First-principles data

When the Ti4ZnGeC2(11-20) surface (P-6m2) (6.1 Å slab) is calculated with DFT (PBEsol), the DOS within ~0.2 eV of E_F is 0.763 states/eV per atom.
We ran DFT-LDA on the ScNbO4(110) surface (C2/m) (11.1 Å slab) and found that its ionization energy is 7.3 eV.
We ran HSE12 on an As-on-Se substitution (As_{Se}) (site 3 of 4) in TiMo3Se8 (Pmm2) (1/16 substitution) and found that its DOS within ~0.4 eV of E_F is 0.269 states/eV per atom.
We ran SG4 on the Sc4Rh2CuZn(10-10) surface (R-3m) (3.9 Å slab) and found that its workfunction is 3.1 eV.
When Sb substituting for Ti in Ba2ZrTiO6 (Fm-3m) (1 in 4) is calculated with r2SCAN meta-GGA, the substitutional energy is 6.5 eV.
When the Pd4CuIn(100) surface (C2/m) (12.5 Å slab) is calculated with HSE06 hybrid DFT, the computed energy band gap is 0.0 eV.
When Pb substituting for Si in stannite Cu2HgSiTe4 (I-42m) (1 in 4) is calculated with r2SCAN meta-GGA, the substitutional energy is 0.2 eV.
When the Rh3Co4(11-20) surface (R-3m) (6.5 Å slab) is calculated with r2SCAN meta-GGA, the DOS within ~0.2 eV of E_F is 0.866 states/eV per atom and the largest single-site spin moment (m_max) is 2.214 μ_B.
We ran PBEsol+DMFT on a Ge-on-C substitution (Ge_{C}) in Ti2AlC MAX phase (P6_3/mmc) (1/8 substitution) and found that its largest lasting magnetic moment of any d shell in the paramagnetic regime is 0.091 μ_B and its maximum instantaneous local moment of a d shell is 1.586 μ_B.
We ran LAK on a neutral Ca-on-Au antisite defect (Ca_{Au}) in Ca2Pd3Au (R-3m) (supercell size: 24 atoms) and found that its DOS within ~0.4 eV of E_F is 0.382 states/eV per atom.
We ran r2SCAN meta-GGA on a neutral Te vacancy defect (Vac_{Te}) (site 4 of 6) in Mo2STe3 (P3m1) (supercell size: 36 atoms) (remark: doubtful) and found that its M_tot per cell is 0.112 μ_B and its largest single-site spin moment (m_max) is 0.037 μ_B.
When CsLiTiF6 (P312) is calculated with DFT (PBEsol), the formation energy from the elements is -3.3 eV atom⁻¹.
When Sb substituting for Pt in fluorite-type PtSn2 (Fm-3m) (1 in 8) is calculated with DFT-LDA (remark: doubtful), the DOS within ~0.4 eV of E_F is 0.503 states/eV per atom.
We ran r2SCAN+D3(BJ) on Au substituting for Pd in PdNb2S4Se2 (C2/m) (1 in 5) and found that its unit-cell edge length a is 12.13 Å, its b-axis length is 3.313 Å, its lattice parameter c is 9.965 Å, its doped-site bond distance d_avg, averaged over the 4 nearest neighbours is 2.426 Å and its per-atom volume change ΔV/V_0 is 0.527 %.
We ran vdW-DF-C09 on a Pd-on-Rh substitution (Pd_{Rh}) in LiZrRhSn (F-43m) (1/8 substitution) (remark: doubtful: it includes the strain energy of another functional's geometry) and found that its substitutional energy is 1.1 eV.
We ran MACE-MPA-0 (machine-learned potential) on V2Au (C2/m) and found that its formation energy from the elements is 0.0 eV atom⁻¹.
When a (10-10)-oriented slab of FeB2 (around 10 angstroms thick, outermost iron swapped out for ruthenium) is calculated with WC, the DOS within ~0.2 eV of E_F is 0.366 states/eV per atom.
When InAlGaBP4 (Pm) is calculated with GFN1-xTB (tight binding), the isotropic shear modulus μ (Hill approximation) is 21.95 GPa, the Hill-averaged Young's modulus is 59.80 GPa, the energy relative to the composition-weighted average of InAl2BP4 and InGa2BP4 in their Amm2 forms is -21.27 meV atom⁻¹, the ν (Hill average) is 0.362, the calculated Vickers hardness (empirical relation) is 3.315 GPa and the longitudinal wave velocity of the polycrystalline aggregate is 5.356 km/s.
We ran DFT (PBEsol) on MgGa2GeN4 (I-42m) and found that its single-crystal elastic constant C13 is 141.9 GPa, its single-crystal elastic constant C33 is 227.2 GPa, its single-crystal elastic constant C44 is 141.0 GPa, its ν (Hill average) is 0.272, its longitudinal wave velocity of the polycrystalline aggregate is 7.515 km/s and its shear sound speed (polycrystalline) is 4.206 km/s.
We ran r2SCAN meta-GGA on Ta2TiO6 (P4_2/mnm) and found that its average volume per atom is 12 Å³/atom.
When BaInGaO4 (Imma) is calculated with HSE06 hybrid DFT, the computed energy band gap is 2.9 eV.
We ran DFT-LDA on the Cs3GaF6(11-20) surface (R-3) (6.7 Å slab) and found that its electron affinity is 1.7 eV.
When the Mg2Y3In(110) surface (P4/mmm) (5.3 Å slab) is calculated with AM05, the workfunction is 3.0 eV.
We ran rVV10 on MoVPt2Se8 (P2) and found that its DOS within ~0.4 eV of E_F is 0.408 states/eV per atom, its spin polarisation of the electronic states near the Fermi level is -12.05 % and its largest single-site spin moment (m_max) is 0.951 μ_B.